DFT results

With PBEsol on r2SCAN geometries, we obtain for substitutional tungsten on an zirconium site in a-Ru<sub>50</sub>Zr<sub>50</sub> (mean over sites) (remark: not checked against measurements; a learned potential made the glass; only 1 site gave a value) a substitution energy with bulk W and bulk Zr as reference states of 1.65 eV. With r2SCAN+rVV10 on rescaled rev-vdW-DF2 geometries, we obtain for substitutional F on one Si site 2.5 Å below the Si-terminated (112) surface of tetragonal MoSi<sub>2</sub> (remark: the same calculation in rev-vdW-DF2 missed its lab check on pure metals) a substitution energy ΔE<sub>sub</sub> (F source: HF gas minus 0.5 H<sub>2</sub>, Si sink: solid Si) of 3.27 eV and a segregation energy relative to the equivalent site 4.4 Å below the surface (negative if this site is favored) of -0.20 eV. Calculations on Cl in place of one Ta atom 3.3 Å below the Si-terminated TaSi2(10-12) surface (Cl relaxes off the site) with rev-vdW-DF2 (remark: this method missed its lab check on pure metals; a host atom moved far off its site; metastable, as a structure with a displaced host atom lies over 1 eV lower) yield a substitution energy ΔE<sub>sub</sub> (Cl source: HCl gas minus 0.5 H<sub>2</sub>, Ta sink: solid Ta) of 4.93 eV and a segregation energy relative to the equivalent site 4.2 Å below the surface (negative if this site is favored) of -0.37 eV. With rev-vdW-DF2, we obtain for Ir substituting for one Cu atom at a depth of 1.0 Å in Al-terminated θ-CuAl<sub>2</sub>(001) (remark: this method missed its lab check on pure metals) a ΔE<sub>sub</sub> (Ir from Ir(s), Cu to Cu(s)) of -1.86 eV and a segregation energy relative to the equivalent site 3.5 Å below the surface (negative if this site is favored) of -0.15 eV. With r2SCAN+rVV10 on rescaled rev-vdW-DF2 geometries, we obtain for N in place of one Ti atom 4.2 Å below the TiN(100) surface (N relaxes off the site) (remark: the same calculation in rev-vdW-DF2 missed its lab check on pure metals; run without spin, though it may be magnetic) a reaction energy of N-for-Ti substitution by NH<sub>3</sub> gas, with 3/2 H<sub>2</sub>(g) and solid Ti as by-products of 7.68 eV. With r2SCAN+rVV10 on rescaled rev-vdW-DF2 geometries, we obtain for As-doped stepped Rh(211) (one dopant atom on the Rh site 2.2 Å below the surface) (remark: the same calculation in rev-vdW-DF2 missed its lab check on pure metals; the slab may have a lower magnetic state) a reaction energy of As-for-Rh substitution by AsH<sub>3</sub> gas, with 3/2 H<sub>2</sub>(g) and solid Rh as by-products of -1.04 eV and a segregation energy relative to the equivalent site 4.5 Å below the surface (negative if this site is favored) of -0.41 eV. With RPBE on r2SCAN geometries, we obtain for substitutional phosphorus on an tungsten site in a-W<sub>2</sub>N (mean over sites) (remark: not checked against measurements; a learned potential made the glass) a substitution energy with bulk P and bulk W as reference states of -0.43 eV. With RPBE on rescaled rev-vdW-DF2 geometries, we obtain for substitutional Ag at the Sc site 2.6 Å below the Al/Sc-terminated Al<sub>3</sub>Sc(111) surface (remark: the same calculation in rev-vdW-DF2 missed its lab check on pure metals) a ΔE<sub>sub</sub> (Ag from Ag(s), Sc to Sc(s)) of 1.96 eV and a segregation energy relative to the equivalent site 4.9 Å below the surface (negative if this site is favored) of -0.58 eV.